ScPdGa intermetallic (#189), (10-10)-oriented surface, slab thickness = 6.3 Å / DFT-r2SCAN / mean NN distance: 2.634 Å / distance between the top and bottom atomic planes of the slab: 4.623 Å / shortest nearest-neighbor distance: 2.577 Å
NaSrBi intermetallic, (10-10) thin film, roughly 7 angstroms thick, using the ordered phase's crystallographic axes, outermost strontium atoms replaced by barium / DFT-PBEsol / mean NN distance: 3.194 Å / height difference Δz between the highest and lowest atoms: 6.074 Å / first-neighbor distance from a substitutional site to the film's host atoms: 3.294 Å